* CoIrMn2 (space group #119): r2SCAN saturation magnetisation μ_0M_s 0.45 T, degree of spin polarisation at the Fermi energy -50 %
* Ga3Rh4SnSr2 (space group #115): r2SCAN number of 4d electrons per rhodium atom in filled states 8.6, DOS-weighted average of E − EF over occupied Rh 4d states -2.25 eV, number of 4s electrons per gallium atom in filled states 1.3, DOS-weighted average of E − EF over occupied Ga 4s states -6.59 eV, number of 4p electrons per gallium atom in filled states 2.2, DOS-weighted average of E − EF over occupied Ga 4p states -2.75 eV
* NiTa4S8 (space group P63/mmc): r2SCAN saturation magnetisation μ_0M_s 0.090 T, degree of spin polarisation at the Fermi energy 9 %
* Ba2HO6Os (space group #8): r2SCAN net magnetization 0.00 μB/atom
* Rb2Na3InO4 (space group Pnnm): r2SCAN shifted to the HSE06 gap na(589 nm) 1.77, refractive index n along [010] at λ = 589 nm 1.75, nc(589 nm) 1.76
* GeInSe5Sr2 (space group #36): r2SCAN+rVV10 EFG Vzz (In) -5.34 ×10²¹ V/m², indium electric field gradient (EFG) asymmetry parameter 0.94, magnitude of the In quadrupole coupling constant 99.7 MHz, In NQR frequency ν_NQR (highest line) 15.4 MHz, EFG Vzz (Ge) -6.12 ×10²¹ V/m², germanium electric field gradient (EFG) asymmetry parameter 0.49
* CaCrLaO6Ta (space group #7): r2SCAN+U electron mass parallel to the b-axis 0.93 m0, effective mass of electrons along the crystallographic a axis 1.1 m0
* Ba2SrBiO6 (space group P-31c): r2SCAN oxygen site moment 0.16 μB
* Cs3LaSe6Y2 (space group #12): r2SCAN+rVV10 EFG Vzz (La) 5.30 ×10²¹ V/m², lanthanum electric field gradient (EFG) asymmetry parameter 0.07, magnitude of the La quadrupole coupling constant 26.4 MHz, La NQR frequency ν_NQR (highest line) 5.66 MHz, EFG Vzz (Y) 1.41 ×10²¹ V/m², yttrium electric field gradient (EFG) asymmetry parameter 0.08
* AgCa4Ga (space group #123): r2SCAN imaginary dielectric function ε2 (interband only) at 3 eV 2.7, imaginary dielectric function ε2 (interband only) at 5 eV 3.4
* Ga2LaPt (space group #63): r2SCAN number of 5d electrons per lanthanum atom in filled states 2.1, DOS-weighted average of E − EF over occupied La 5d states -2.48 eV, number of 4f electrons per lanthanum atom in filled states 0.2, DOS-weighted average of E − EF over occupied La 4f states -1.72 eV, number of 5d electrons per platinum atom in filled states 8.9, DOS-weighted average of E − EF over occupied Pt 5d states -3.44 eV
* AgAuPd14 (space group #38): r2SCAN ΔHf 0.00 eV/atom
* Ag3Bi3Se8Ti (space group #166): r2SCAN shifted to the HSE06 gap + SOC RI at 589 nm (polarization ⊥ c) 4.90, nc(589 nm) 5.12
* Au6CaCu6 (space group #71): r2SCAN ρλ figure of merit along the worst transport axis 14.4 ×10⁻¹⁶ Ω m²
* scandium monoxide (space group #166): r2SCAN density of states at the Fermi level 0.17 per eV per atom
* Ba5InSe6 (space group #12): r2SCAN+rVV10 centroid of the occupied Se 4p PDOS (E_VBM = 0) -1.98 eV
* ordered Sc2CTe0.5Se0.5 (space group #187): r2SCAN imaginary dielectric function ε2 (interband only) at 0.5 eV 5.5, imaginary dielectric function ε2 (interband only) at 0.75 eV 6.9, imaginary dielectric function ε2 (interband only) at 1 eV 11, imaginary dielectric function ε2 (interband only) at 1.25 eV 6.2, imaginary dielectric function ε2 (interband only) at 1.5 eV 4.2, imaginary dielectric function ε2 (interband only) at 2 eV 8.7
* C13H13N3O6 (space group P-1): HSE06 computed minimum direct band gap 3.95 eV, computed Eg (with SOC) 3.88 eV
* BiO3Zn (space group #146): r2SCAN energy separation between the two highest valence bands 0.93 eV
* AgO12Pu4 (space group #2): r2SCAN+U computed band-gap energy 0.69 eV
* Mg3Pd2RhY3 (space group #189): r2SCAN V/N 21.4 Å3/atom
* shandite-type Pb2Rh3Se2: r2SCAN imaginary dielectric function ε2 (interband only) at 3 eV 17, imaginary dielectric function ε2 (interband only) at 5 eV 8.0
* Ag3HfS4 (space group #215): r2SCAN+rVV10 ωp 1.93 eV, r.m.s. Fermi speed 2.42 ×10⁵ m/s, figure of merit ρ0λ 32.9 ×10⁻¹⁶ Ω m²
* Al2AsMnO8 (space group #65): r2SCAN+U dNN(As–O) 1.82 angstrom, dNN(Mn–O) 1.85 angstrom, dNN(Al–O) 1.86 angstrom
* Cl6GaLiU (space group #163): r2SCAN+U ΔHf -1.78 eV/atom
* CuGa3Mg3 (space group #12): r2SCAN ΔHf -0.17 eV/atom
* Cs2CeHoSe4 (space group P-3m1): r2SCAN+rVV10 electron band mass 0.77 m0
* Ba2MnHfTe5 (space group Cmc21): r2SCAN+rVV10 number of 5p electrons per barium atom in filled states 6.0, centroid of the occupied Ba 5p PDOS (E_VBM = 0) -13.13 eV, number of 3d electrons per manganese atom in filled states 5.4, centroid of the occupied Mn 3d PDOS (E_VBM = 0) -2.92 eV, number of 5d electrons per hafnium atom in filled states 2.7, number of 5s electrons per tellurium atom in filled states 1.8
* manganese(III) fluoride (space group #150): r2SCAN+U mean atoms-in-molecules (AIM) charge on Mn 2.08 e, mean atoms-in-molecules (AIM) charge on F -0.69 e
* NiO6RhTa (space group #102): r2SCAN+U max. atomic-sphere spin moment ms 1.61 μB, relative energy of the lowest-lying non-altermagnetic spin structure (lowest altermagnet taken as zero) -42 meV per magnetic atom
* AsBa2Ca2OSb (space group #107): r2SCAN+rVV10 stiffness matrix element C11 95.3 GPa, stiffness matrix element C12 34.4 GPa, stiffness matrix element C13 22.7 GPa, stiffness matrix element C33 82.3 GPa, stiffness matrix element C44 22.8 GPa, stiffness matrix element C66 54.9 GPa
* Al2Ge2Sc (space group #164): r2SCAN (remark: metallic, and in good metals electrons carry most of the heat) B/G 2.10, longitudinal wave velocity 5.61 km/s, transverse sound velocity 3.02 km/s, average acoustic velocity 3.38 km/s, T_Debye 376 K, theoretical minimum κL 0.91 W/(m·K)